Calculated properties

Formula; Case; Functional; Remark; Energy of the transition state less that on the clean surface, both relative to the gas [eV]
Ru(chd)(CO)₃* → Ru(cyclo[CH₂CHCHCHCHCH])(CO)₃* + H* on Ru(10-15)/NH (5.9 NH per nm²); 1.69 nm² cell, chd: 1,3-cyclohexadiene; RPBE//rev-vdW-DF2; "the layer rearranges into a higher form than its reference, and a lower one may exist; the search may have missed a lower arrangement of the layer; the clean surface was searched harder than the layer; DFT didn't follow the whole path; it binds differently on the clean surface"; 1.40